Simulation summary

## La2Ir4GeSi3 [P-4m2]
PBEsol results
volume: 18 Å³ per atom